Simulation summary

At the r2SCAN with HSE06's shift level, amorphous Al50Si50 oxynitride with 7% N (remark: a learned potential made the glass) shows a theoretical E<sub>g</sub> (Tauc) of 5.91 eV and an optical constant n at 633 nm of 1.604.
According to r2SCAN with HSE06's shift, amorphous Ta<sub>0.95</sub>Si<sub>0.05</sub>O<sub>2.475</sub> (remark: a learned potential made the glass) has a theoretical E<sub>g</sub> (Tauc) of 4.76 eV and an optical constant n at 633 nm of 2.068.
At the r2SCAN with HSE06's shift level, amorphous As<sub>25</sub>Sb<sub>36</sub>Se<sub>25</sub>Te<sub>14</sub> (remark: a learned potential made the glass; this method failed a lab check: Tauc gap, between like materials) shows a theoretical E<sub>g</sub> (Tauc) of 0.706 eV.
According to r2SCAN with HSE06's shift, amorphous Al<sub>0.51</sub>Si<sub>0.49</sub>O<sub>1.745</sub> (remark: a learned potential made the glass) has a theoretical E<sub>g</sub> (Tauc) of 6.33 eV and an optical constant n at 633 nm of 1.570.